DFT results

formula & space group & method & remark & formation energy [eV per atom] \\
\hline
HfCo₄Al₅ & P4/mmm & MACE-MPA-0 (machine-learned potential) & - & -0.55 \\
COSe & R3m & GGA-PBEsol & doubtful: it includes the strain energy of another functional's geometry & -0.22 \\
Sn₆CuTeSe & P6̄ & r²SCAN & - & 0.15 \\
Rb2MgCdF6 & Fm-3m & r²SCAN & - & -3.16 \\
YScGa6 & P4/mmm & mBEEF & doubtful: it includes the strain energy of another functional's geometry & -0.56 \\
K₂SnAs₂ & Ibam & GGA-PBEsol & - & -0.39 \\
Ce₂PtRh₅B₂ & I4/mmm & GGA-PBEsol & - & -0.72 \\
1T-SiTe2 & P-3m1 & HSE & doubtful: it includes the strain energy of another functional's geometry & 0.04 \\